amorphous SiO2 with 2.1 OSiMe3 and 2.1 OH per nm², band of the rock of CH3 bonded to Si (the 3rd highest in wavenumber of 3 such; 4 modes per cell), 1.5 nm² cell | r2SCAN+rVV10 (remark: not checked against measurements; one small patch, and a learned potential made the glass) | infrared intensity per cell for polarization perpendicular to the surface: 0.6 km/mol
a-InGaZnO (In:Ga:Zn = 2:3:1), O atom (bonded to 1 In and 2 Ga at 1.82 to 2.25 Å), defect-free, quenched sample 3 | LAK on r2SCAN geometries (remark: such values missed their lab check; a learned potential made the glass) | NQCC C_Q for ¹⁷O: 5.15 MHz
gaseous Ti(NH2)2(NMe2), name: diamido(dimethylamido)titanium | G0W0@ωB97X-D3(BJ)//ωB97X-D3(BJ) (remark: not checked against measurements) | vertical ionization energy from occupied level 13 (counted from the HOMO, degenerate levels as one): 19.8 eV | vertical ionization energy from occupied level 14 (counted from the HOMO, degenerate levels as one): 22.8 eV | vertical ionization energy from occupied level 15 (counted from the HOMO, degenerate levels as one): 25.4 eV | vertical ionization energy from occupied level 16 (counted from the HOMO, degenerate levels as one): 27.1 eV
the reaction Ti(cyclo[CCHCHCHCH])* → Ti* + cyclo[CCHCHCHCH]* on Si/Ti-terminated C54-TiSi2(131) (axes a < b < c) | rev-vdW-DF2 (remark: DFT didn't follow the whole path) | transition-state Ti–C bond length for the bond being broken: 3.77 angstrom | rigid-slab imaginary frequency at the first-order saddle point, given as a positive number: 23 cm-1 | Q_ads^TS (Bader, net): -0.50 e | ΔE_ZPE‡ for the forward reaction: -0.05 eV
wurtzite GaN, As incorporated on the N sublattice paired with Be incorporated on the Ga sublattice, charge 0, spin 1/2, about Cs symmetry, nucleus: Be with 3 N at 1.73 Å and 1 As at 2.28 Å, part of the defect, 2.28 Å from the atom with the most spin | HSE06 | site-projected net spin of p character (PAW sphere): 0.022 electrons
monoclinic HfO2 (space group P21/c), Sc on Hf's site next to Si on Hf's site, charge 0, spin 1/2, about C1 symmetry, nucleus: Hf with 7 O at 2.05 to 2.24 Å, 3.1 Å from the atom with the most spin | DD-PBE0 on HSE06 geometries (remark: a lower, rearranged state exists; the isotropic part lacks core polarization) | A_iso(¹⁷⁷Hf): -8.64 MHz | ¹⁷⁷Hf anisotropic hyperfine parameter b (A∥ = a + 2b): -0.42 MHz
a-InGaZnO (In:Ga:Zn = 2:1:2), In atom (bonded to 6 O at 2.14 to 2.41 Å), defect-free, quenched sample 6 | LAK on r2SCAN geometries (remark: such values missed their lab check, which had only other elements; a learned potential made the glass) | indium-115 quadrupolar coupling C_Q: -140 MHz
gaseous La(SiMe3)Cl2, name: dichloro(trimethylsilyl)lanthanum | ωB97M-V without VV10//ωB97X-D3(BJ) (remark: not checked against measurements) | rotationally averaged electronic polarisability in the static limit: 22.4 Å^3
V_Ge near the SiO₂/Si₀.₅Ge₀.₅(001) interface with Si₀.₅Ge₀.₅ coherently strained to Si, 9.0 Å into the Si0.5Ge0.5 from interface 2, at a site bonded to 2 Ge + 2 Si | TASK (remark: one site in one model; one charge is only metastable; a nearby site is lower; a lower state of another sort isn't counted; the defect moves or rebonds away from this site; not converged with the cell's size; the same calculation in HSE06 missed its lab check) | ε(-2/-3) − E_VBM, Si₀.₅Ge₀.₅: 1.17 eV
near-interface Si dangling bond with three C back-bonds at nitrided SiO₂ on polar-face 4H-SiC, 0.7 Å into the 4H-SiC from interface 1, the Si face, (0001), of 4H-SiC against nitrided SiO2, total charge -1, reaction: Si-H → bare Si + H in a nearby bond | HSE06 (remark: one path at one site in one model; this method missed its lab check) | E_a,rev: 0.04 eV
amorphous In-Zn mixed oxide with a molar In-to-Zn ratio of 1:5, O atom (bonded to 1 In and 3 Zn at 1.91 to 2.23 Å), defect-free, quenched sample 4 | LAK on r2SCAN geometries (remark: such values missed their lab check; a learned potential made the glass) | NQCC C_Q for ¹⁷O: 2.36 MHz
OH- and H-passivated Si(100)-2×1 (one of each per dimer, OH lining one side of the row and H the other), Al atom (in C6H19AlN3; bonded to 3 N, and to O of the surface) of reacted Al(NMe2)3 (turned into C6H19AlN3 (with H from the slab, on O)), coverage 0.85 per nm² | HSE06 ΔSCF on r2SCAN+rVV10 geometries (remark: not checked against measurements; the surface is metastable, as it has a lower form; other products may be lower) | core-level Al 2p3/2 binding-energy shift (relative to Al bonded to 3 N in gaseous Al(NMe2)3): -0.74 eV
Mo (space group Im3̄m, No. 229), freestanding (110) thin film (t = 4.91 nm), 22 atomic layers, 300 K, current along [1-1-1] | RPBE on rescaled r2SCAN geometries (remark: not checked against measurements) | ballistic electrical conductance per unit width with a rigid -0.2 eV shift of the Fermi level: 72.9 G₀/nm | ballistic electrical conductance per unit width with a rigid -0.1 eV shift of the Fermi level: 75.3 G₀/nm | ballistic electrical conductance per unit width with a rigid +0.1 eV shift of the Fermi level: 81.4 G₀/nm | ballistic electrical conductance per unit width with a rigid +0.2 eV shift of the Fermi level: 89.3 G₀/nm
amorphous phase of GeS₂, one CH4 molecule, at one cell's bottleneck, centred 2.3 Å from the nearest atom of the undisturbed glass, closest contact H to S 2.63 Å | transition-state theory on r2SCAN+rVV10 (remark: not checked against measurements; a learned potential made the glass; the top is approximate, as no saddle converged; uncertain by an order of magnitude or more; a real film may be far more permeable) | log10 permeability coefficient (mol m⁻¹ s⁻¹ Pa⁻¹) for that cell at 25 °C, dilute gas: -24.4 | log10 permeability coefficient (mol m⁻¹ s⁻¹ Pa⁻¹) for that cell at 200 °C, dilute gas: -20.8 | log10 permeability coefficient (mol m⁻¹ s⁻¹ Pa⁻¹) for that cell at 400 °C, dilute gas: -18.9
TaAs (space group I4₁md, No. 109), freestanding (001) thin film (t = 2.34 nm), 16 atomic layers, unlike faces with the top one Ta-terminated, 300 K, current along the less conductive in-plane <100> axis | RPBE on rescaled r2SCAN geometries (remark: not checked against measurements; a lower magnetic state may have been missed; the relaxation wasn't fully converged) | ballistic electrical conductance per unit width with a rigid -0.2 eV shift of the Fermi level: 10.0 G₀/nm | ballistic electrical conductance per unit width with a rigid -0.1 eV shift of the Fermi level: 8.25 G₀/nm | ballistic electrical conductance per unit width with a rigid +0.1 eV shift of the Fermi level: 4.90 G₀/nm | ballistic electrical conductance per unit width with a rigid +0.2 eV shift of the Fermi level: 4.32 G₀/nm
Re diffusion along the Σ7 (21-30)[0001] symmetric tilt grain boundary in hcp Ru | RPBE (remark: the same calculation in r2SCAN missed its lab check) | energy of substitutional Re above the most favourable Re configuration there: 0.00 eV | substitutional rhenium–ruthenium vacancy pair energy relative to the most stable rhenium state there: 1.14 eV | energy difference between the Re interstitial or interstitialcy and the most stable state of Re there: 1.25 eV
surface step CHNH₂* → NH₂* + CH* on aluminum/copper-terminated η2-CuAl(001), cell axes b < c < a | optB88-vdW//rev-vdW-DF2 (remark: not checked against measurements) | reaction energy with each species adsorbed separately: -0.79 eV
Nb₃Al (space group Pm3̄n, No. 223) | r2SCAN (remark: not checked against measurements) | bulk ballistic conductance per unit area along [100] at 300 K: 0.964 ×10¹⁵ S/m²
aqueous cleavage of the Si-O bond of Si(OH)3-OAs(OH)2 (a cluster model of arsenic-doped oxide) by H3PO4 with H3O⁺, 3 further explicit waters, etchant at 1 mol/L, its parts already together, associative path | ωB97M-V/C-PCM//B3LYP-D4 (remark: this method missed its lab check; the change with temperature is unreliable) | log₁₀(k_TST/s⁻¹) per bond (80 °C, [preassociated etchant] = 1 M): 0.8 | log₁₀(k_TST/s⁻¹) per bond (160 °C, [preassociated etchant] = 1 M): 1.0
amorphous In-Zn mixed oxide with a molar In-to-Zn ratio of 2:1, O atom (bonded to 3 In and 1 Zn at 2.03 to 2.21 Å), defect-free, quenched sample 3 | r2SCAN with semicore states (remark: such values missed their lab check; a learned potential made the glass) | NQCC C_Q for ¹⁷O: -2.35 MHz
substitutional N on an O site near the amorphous Al₂O₃/amorphous InGaZnO₄ interface, 6.6 Å into the amorphous InGaZnO4 from interface 2, at a site bonded to 2 Ga + 1 In + 1 Zn | HSE06 (remark: one site in one model; this method missed its lab check) | isotropic 14N hyperfine parameter at the most spin-polarized atom in charge state 0: 18.1 MHz
a-Al₂O₃ (7.2 OH/nm²), C atom (bonded to 3 H and C; one of 4 alike) of intact adsorbed SiH2(NEt2)2, coverage 0.45 per nm² | PBEsol ΔSCF on r2SCAN+rVV10 geometries (remark: not checked against measurements; one small patch, and a learned potential made the glass; the surface is metastable, as it has a lower form) | shift in C 1s core-electron binding energy from that of C bonded to 3 H and C in gas-phase SiH2(NEt2)2: -0.10 eV
hydroxylated hexagonal La₂O₃(0001) at a coverage of 10.0 OH per nm², loss peak (mostly the O-H stretch of weakly hydrogen-bonded OH bonded to three La; the lower in wavenumber of 2 such) in the infrared difference spectrum (after less before, reacting groups only, field normal to the surface, 20 cm-1 line width) of the step O-HfCl3* + H2O → O-HfCl2(OH)* + HCl (earlier: HfCl4 binds at O-H and loses Cl as HCl), 1.2 nm² cell | r2SCAN+rVV10 (remark: not checked against measurements; one of several forms of this termination; the product may have lower forms) | per-cell reduction in infrared intensity I_IR, from peak height as a single-line equivalent: 26 km/mol
amorphous In-Ga-Zn oxide (In:Ga:Zn = 5:1:6), O atom (bonded to 2 In and 2 Zn; 3.71 Å from the defect) at interstitial H (charge +1; as a hydroxyl; nearest metals In at 2.6 Å, In at 2.7 Å, In at 2.7 Å, Zn at 2.9 Å and Ga at 2.9 Å) | LAK on r2SCAN geometries (remark: such values missed their lab check; a learned potential made the glass; includes a lasting rearrangement of the glass) | NQCC C_Q for ¹⁷O: 5.89 MHz
a-InGaZnO (In:Ga:Zn = 1:3:2), Ga atom (bonded to 5 O; to 4 O without the defect; 3.24 Å from the defect) at an O vacancy (charge 0; the missing O was bonded to 2 In, 1 Ga and 1 Zn; nearest metals In at 1.8 Å, Zn at 1.9 Å, In at 2.3 Å, Zn at 3.2 Å and Ga at 3.2 Å) | r2SCAN (remark: not checked against measurements; a learned potential made the glass; includes a lasting rearrangement of the glass; with the core hole its sign may differ) | initial-state ΔBE(Ga 1s) vs. the Ga mean in the defect-free film: 0.62 eV | initial-state Ga 1s core-level shift (CLS) from the same atom's binding energy in the pristine structure: 0.43 eV
boron interstitial in amorphous Ta₇₅Si₂₅, relaxed from the largest voids, mean over sites | PBEsol on r2SCAN geometries (remark: the same calculation in r2SCAN missed its lab check; a learned potential made the glass; single hops understate the barrier to diffusion) | minimum single-hop barrier: 1.39 eV | solution energy at the transition state of the lowest-barrier hop (bulk B reference): 0.65 eV
aqueous [Hf(C6H8N3O2)(OH)3(H2O)], capped octahedral, singlet, ligand bound by 1 amine N, 1 carboxyl O and 1 ring N, protonated at ring N; ligand, in any protonation state: L-histidinate | ωB97M-V/SMD//B3LYP-D4 with no outer waters | partial charge on Hf from IAO population analysis: 1.66 e | intrinsic atomic orbital charge on the L-histidinate ligand: -0.27 e | mean IAO partial charge on the OH ligands: -0.52 e | OH2 ligand group charge from intrinsic atomic orbital analysis: 0.16 e | IAO partial charge of the most positively charged hydrogen atom: 0.427 e
third intermediate in the aqueous cleavage of the Ge-O bond of GeF3-OSi(OH)3 (a cluster model of a silicate of Ge) by HCl, 3 further explicit waters, etchant at 1 mol/L, its parts already together, associative path; at this point: adduct | B3LYP-D4/C-PCM | Ge(central)–O(leaving) bond length: 2.023 angstrom | Ge-Cl bond length (entering group): 2.238 angstrom | entering group–reaction centre–leaving group bond angle: 91 deg
CH₃CH₂O on Rh(111) precovered with C5HF6O2 (hfac) at 1.3 per nm², 1.57 nm² cell, hfac: hexafluoroacetylacetonate | optB88-vdW//rev-vdW-DF2 (remark: the same calculation in rev-vdW-DF2 missed its lab check on clean surfaces; the clean surface's cell may differ in width) | shift in adsorption energy vs. the clean surface (positive if weaker): -0.28 eV
Ti-O bond scission in Ti(OH)₃-OSi(OH)₃ (Ti silicate cluster model) by H₂O₂ in water without O-O bond cleavage, 3 further explicit waters, etchant at 1 mol/L, a path on which the metal first binds the new group | ωB97M-V/C-PCM//B3LYP-D4 (remark: this method missed its lab check; includes the metal's uptake of water; the metal may hold too few waters; forms with a further bridge, which can be much lower, were left out) | Gibbs free energy of the reactant complex relative to the separated reactants at 25 °C: 6.6 kJ mol⁻¹ | ΔG_TS1 relative to the sum of the isolated reactants (Ti–O bond making, T = 25 °C): 7.5 kJ mol⁻¹ | G(first intermediate) − G(separated reactants) at 25 °C (intermediate with the bond intact and a new non-water group on the metal): -4.7 kJ mol⁻¹ | ΔG of TS2 vs. separated reactants (H transfer, 25 °C): 22.3 kJ mol⁻¹ | ΔG of the second intermediate vs. separated reactants (bond intact, new ligand other than H2O on the metal, 25 °C): -20.6 kJ mol⁻¹ | Gibbs free energy of TS3 (H transfer) relative to the separated reactants at 25 °C: -3.9 kJ mol⁻¹
a-InGaZnO (In:Ga:Zn = 2:1:3), O atom (neighbours Zn at 1.97 Å (which has 4 O), In at 2.14 Å (5 O), Zn at 2.20 Å (4 O), In at 2.29 Å (6 O)), defect-free, quenched sample 4, 1 eV broadening, energy scale calibrated to ZnO's measured peak | r2SCAN with a full core hole (remark: such values missed their lab check; a learned potential made the glass) | photon energy at which the O K-edge absorption cross section first reaches 0.25 Mb: 531.17 eV | centroid energy of the O K-edge absorption spectrum between 528 and 548 eV: 538.01 eV | 1st peak energy in O K-XANES (of 3 peaks): 533.1 eV | O K-edge XAS peak position (peak 2 of 3): 534.7 eV | O K-edge XAS peak energy E_peak (3rd of 3): 536.8 eV
monoclinic HfO₂, space group P21/c, with Si on 6.25% and Ti on 6.25% of cation sites, stress-free, one quasi-random Hf28Si2Ti2O64 cell | r2SCAN+rVV10 (remark: a more distorted form of the stress-free monoclinic phase is lower) | average transverse effective charge Z*_T of Si: 4.29 e | average transverse effective charge Z*_T of Hf: 5.13 e | average transverse effective charge Z*_T of Ti: 5.22 e | average transverse effective charge Z*_T of O: -2.54 e